DFT results

HSE06 + spin-orbit coupling gives tetragonal BaHfOS2 (No. 123) a undoped Seebeck coefficient with scattering by density of states (900 K) of -1086 μV/K.

HSE06 + spin-orbit coupling gives β-Zr2N2S a undoped Seebeck coefficient with scattering by density of states (900 K) of 136 μV/K.

r2SCAN + spin-orbit coupling gives Ca4SbPO (I4mm) a undoped Seebeck coefficient with scattering by density of states (600 K) of -771 μV/K.

r2SCAN + spin-orbit coupling gives hexagonal BaAuAs (No. 194) (remark: The undoped crystal's own electrons and holes change the coefficient by 10 μV/K or more up to 10²⁰ per cm³ at 300 K, up to 10²⁰ at 600 K and up to 10²⁰ at 900 K, and the second set's often at heavier doping and lower temperature too. Those values, of which some even have their sign reversed, hang on the overlap, and on giving electrons and holes the same relaxation time. r2SCAN can close a real gap) a undoped Seebeck coefficient with scattering by density of states (300 K) of -3 μV/K.

r2SCAN + spin-orbit coupling predicts that cubic Ba2CdUO6 (No. 225) (remark: The undoped crystal's own electrons and holes change the coefficient by 10 μV/K or more up to 10¹⁹ per cm³ at 900 K, and the second set's often at heavier doping and lower temperature too. Those values, of which some even have their sign reversed, hang on the gap, and on giving electrons and holes the same relaxation time. r2SCAN usually makes a gap too narrow. HSE06 gives these bands a gap of 3.32 eV; The electrons are so heavy that they may hop rather than move in bands, which the calculation assumes) has a undoped Seebeck coefficient with scattering by density of states (900 K) of 992 μV/K.

HSE06 + spin-orbit coupling predicts that tetragonal Ag3InAl2Se6 (No. 82) has a undoped Seebeck coefficient with scattering by density of states (900 K) of -962 μV/K.

HSE06 + spin-orbit coupling gives Sr2Zn2O2TeS (P3m1) a undoped Seebeck coefficient with scattering by density of states (600 K) of -498 μV/K.

r2SCAN + spin-orbit coupling gives rhombohedral AlSiP (No. 160) a undoped Seebeck coefficient with scattering by density of states (600 K) of 105 μV/K and a undoped Seebeck coefficient with scattering by density of states (900 K) of 23 μV/K.